Computed values

CdSiGeO5 [C2/c]
functional: MACE-MPA-0 (machine-learned potential)
remark: doubtful: the cell is unstable against strain in DFT
shear modulus (VRH average): 58.56 GPa
E$_{Hill}$: 154.1 GPa
Poisson's ratio ν$_H$ in the Hill approximation: 0.316
polycrystalline longitudinal sound velocity: 6.275 km/s
transverse sound velocity v$_t$ of the polycrystalline aggregate: 3.257 km/s
θ$_D$^el: 487.6 K